Simulation summary

With DFT (PBE), we obtain for orthorhombic ordered Zr0.5Ti0.5N(100) in Pmmn (t_film = 7.7 Å) a mean distance to the nearest neighbour of 2.074 Å, a distance between the film's outermost nuclei of 6.278 Å and a shortest distance between two atoms of 1.979 Å.
With DFT (PBE), we obtain for rhombohedral ordered Hf0.4Zr0.4Ti0.2N in R-3m (remark: doubtful: it includes the strain energy of another functional's geometry) a formation energy of -1.8 eV per atom.
Calculations on rock-salt magnesium monoxide with PBE+D3 yield a mean electronic relative permittivity of 3.231, a long-wavelength refractive index (mean over directions) of 1.798 and a birefringence (extraordinary less ordinary index) of 0.000. Measurements on it find an electronic permittivity of 3.01 and a refractive index of 1.74 (at 589 nm).
With SevenNet-0 (machine-learned potential), we obtain for hexagonal MnCoGe(11-20) in P6_3/mmc (t_film = 6.1 Å) a surface energy of 1.6 J/m².
Calculations on orthorhombic ordered InTe0.5S0.5(100) in Pmn2_1 (t_film = 6.3 Å) with PW91 yield an electron affinity of 4.7 eV.
Calculations on a neutral vacancy on the As sublattice (site 2 of 2) in monoclinic ordered Ga0.5Al0.5As0.5Sb0.5 in Pm (cell size N_atoms = 32) with PBE+D3(BJ) yield a computed gap between filled and empty levels of 0.000 eV.
Calculations on a neutral vacancy on the Te sublattice (next to 1 Te and 2 Zr) in a sheet of zirconium pentatelluride (cell size N_atoms = 36) with HSE06@PBE (remark: doubtful: the k-points may have missed a band edge, or a crossing of bands) yield a computed gap between filled and empty levels of 0.159 eV.
Calculations on monoclinic Nb1 S8 W3 in Pm with DFT-LDA yield a density of states within about 0.4 eV of the Fermi level of 0.400 states/eV per atom.